First-principles data

Formula, Space group, Case, Method, Remark, Result
wurtzite AlN, P63mc, "Ca on Al's site next to Ga on Al's site, charge +1, spin 1, about C1 symmetry, nucleus: N with 3 Al at 1.91 to 1.94 Å and 1 Ca at 2.23 Å, 3.75 Å from the atom with the most spin", HSE06, -, p-orbital spin population in the atom's PAW sphere 0.494 electrons
SiBr3CH3* dissociation into SiBr3* + CH3* on the silicon-terminated (210) surface of TiSi (b < c < a setting), -, -, harmonic transition-state theory on RPBE//rev-vdW-DF2, "only an estimate, as no saddle converged", "log₁₀(k_−1/s⁻¹), reverse step, per site with θ = 1 for each reacting adsorbate, T = 300 °C 1.1; log10 of the fraction of gas-phase collisions with the surface that lead to reaction at 300 °C -16.3"
homogeneous gas reaction in which WHF5 and AlH3 swap ligands to yield WH2F4 and AlH2F, -, -, transition-state theory with Eckart tunneling on PW6B95-D3(BJ)//ωB97X-D3(BJ), "not checked against measurements; in ωB97M-V at 300 °C it's limited by collisions, so only an upper bound; one step's saddle wasn't found in DFT; overstated, as the saddle lies below the reactants; the pair may be trapped as a complex", log10 of the high-pressure-limit rate constant (cm³ molecule⁻¹ s⁻¹) at 100 °C -9.4; log10 of the high-pressure-limit rate constant (cm³ molecule⁻¹ s⁻¹) at 200 °C -9.3; log10 of the high-pressure-limit rate constant (cm³ molecule⁻¹ s⁻¹) at 300 °C -9.3; log10 of the high-pressure-limit rate constant (cm³ molecule⁻¹ s⁻¹) at 400 °C -9.2
HfOF2 in the amorphous phase, -, "ligand transfer F* + Sn(acac)2 → acac* + SnF(acac), which hands acac to a top Hf atom (originally bonded to 6 F), lateral cell area of 1.39 nm²", HSE06-D3(BJ)//r2SCAN+rVV10, r2SCAN+rVV10 missed its lab check on barriers; a lower path may exist; one site of one small amorphous model, Ea from the adsorbed state 0.20 eV; energy of the transition state relative to the isolated reactants -1.12 eV; reverse reaction barrier with the products still adsorbed 0.62 eV
zinc-blende Si0.5Ge0.5, "F-43m, No. 216", "H interstitial defect complexed with an O interstitial defect, ordered alloy, total magnetic moment 0 μB for q = +1 and 1 μB for q = 0, metastable configuration for q = +1", HSE06, one charge is never the lowest (negative U); such energies were too low in their lab check, vertical emission energy for radiative capture of an electron by the defect in charge state +1 0.26 eV; vertical absorption energy for exciting a valence band electron to the defect at charge +1 0.83 eV
polar orthorhombic (Pca21) HfO2 with Y on 6.25% of the cation sites and V on 6.25% of the cation sites, -, "stress-free, one quasi-random Hf28Y2V2O64 cell", r2SCAN+rVV10, -, ECN of Y 6.7; mean bond length around Y 2.257 Å; ECN of Hf 6.6; mean bond length around Hf 2.124 Å; ECN of V 4.6; mean bond length around V 1.843 Å
Cl on O's site in amorphous In-Zn oxide (In:Zn = 1:3), -, -, HSE06, "a learned potential made the glass; not checked against measurements; some of the neutral vacancies are shallow in r2SCAN, and may ionise in a larger cell", "standard deviation over sites of the Fermi level, counted upwards from the conduction band minimum, at which the ion takes two electrons and parts into a neutral O vacancy and a distant ion (charge +1) 0.29 eV"
ferroelectric orthorhombic HfO2, -, "La-for-Hf substitution complexed with a Mg-for-Hf substitution, charge 0, spin 1/2, about C1 symmetry, nucleus: Hf with 7 O at 2.02 to 2.25 Å, 4.59 Å from the atom with the most spin", PBEsol on HSE06 geometries, the electron may be partly the host's own, spin-up minus spin-down electron count in the atom's Voronoi cell 0.002 electrons
monoclinic ZnGaInO4, "P2/m, No. 10", "Al-for-Ga substitution complexed with a Zn vacancy, cation-ordered cell, M = 1 μB at charge -1, M = 0 μB at charge -2", r2SCAN, one charge is never the lowest (negative U); such energies were too low in their lab check, vertical emission energy for radiative capture of an electron by the defect in charge state -1 0.87 eV; vertical absorption energy for exciting a valence band electron to the defect at charge -1 0.92 eV
SrF2 (111) surface, -, "reaction Sr(OiPr)* + F* → Sr vacancy + SrF(OiPr)(g) at a top Sr atom (originally bonded to 7 F), lateral cell area of 1.29 nm²", r2SCAN+rVV10, not checked against measurements, desorption energy of the volatile etch product 6.79 eV
the reaction N2H4* → NH2NH* + H* on Rh(211) precovered with 2.8 CH2CHCH2 per nm², -, 1.07 nm² cell, RPBE//rev-vdW-DF2, "the layer rearranges into a higher form than its reference, and a lower one may exist", reverse reaction barrier with respect to separately adsorbed products 0.79 eV
InP, -, "N-for-P substitution complexed with an In vacancy, charge -2, spin 1/2, about Cs symmetry, nucleus: In with 4 P at 2.55 to 2.58 Å, 2.55 Å from the atom with the most spin", HSE06, -, spin-up minus spin-down electron count in the atom's Voronoi cell 0.003 electrons; atomic s spin population ρs (PAW sphere) -0.004 electrons; p-orbital spin population in the atom's PAW sphere -0.007 electrons; Nd↑ − Nd↓ in the atom's PAW sphere 0.009 electrons